DFT results

HSE06 on r2SCAN geometries gives an In atom (neighbours O at 2.04, 2.08, 2.08 and 2.18 Å; H at 2.43 Å; nearest metal In at 2.99 Å; 2.21 Å from the defect) at an O vacancy holding one H (charge 0; as H on metal; the missing O was bonded to 3 In; nearest metals In at 2.1 Å, In at 2.1 Å, In at 2.2 Å, In at 3.1 Å and Zn at 3.5 Å) in amorphous oxide of In and Zn in the atomic ratio 5:1 (remark: not checked against measurements; a learned potential made the glass; the structure isn't a minimum in HSE06; it may ionize in a larger cell; this method's Ga and In couplings were 30 to 70% too small in two measured radicals; the isotropic part lacks core polarization; this form is never the stable one in HSE06) an isotropic ¹¹⁵In HFCC of 725 MHz, a principal ¹¹⁵In hyperfine coupling constant of least magnitude of 684 MHz, an A_mid(¹¹⁵In) (hyperfine principal value of intermediate magnitude) of 688 MHz and a largest-magnitude eigenvalue of the In-115 hyperfine matrix of 802 MHz.